DFT results

tetragonal BaNRhSi (space group P4/nmm, #129) | r2SCAN meta-GGA | states at the Fermi level per eV per atom of its element (Ba 5d): 0.029 | states at the Fermi level per eV per atom of its element (Rh 4d): 0.12 | states at the Fermi level per eV per atom of its element (Si 3p): 0.044 | states at the Fermi level per eV per atom of its element (N 2p): 0.055
rhombohedral intermetallic CoIr2Ga4 (space group R-3m, #166) | r2SCAN meta-GGA | states at the Fermi level per eV per atom of its element (Co 3d): 0.91 | states at the Fermi level per eV per atom of its element (Ir 5d): 0.37 | states at the Fermi level per eV per atom of its element (Ga 4s): 0.029 | states at the Fermi level per eV per atom of its element (Ga 4p): 0.21
CaLaCuSi3 (space group Fmmm) | r2SCAN meta-GGA | states at the Fermi level per eV per atom of its element (Ca 3d): 0.49 | states at the Fermi level per eV per atom of its element (La 5d): 0.89 | states at the Fermi level per eV per atom of its element (La 4f): 0.073 | states at the Fermi level per eV per atom of its element (Cu 3d): 0.070 | states at the Fermi level per eV per atom of its element (Si 3p): 0.17
orthorhombic intermetallic SrFe4Sn6 (space group Fmm2, #42) | r2SCAN meta-GGA | states at the Fermi level per eV per atom of its element (Sr 4d): 0.23 | states at the Fermi level per eV per atom of its element (Fe 3d): 0.46 | states at the Fermi level per eV per atom of its element (Sn 5s): 0.058 | states at the Fermi level per eV per atom of its element (Sn 5p): 0.29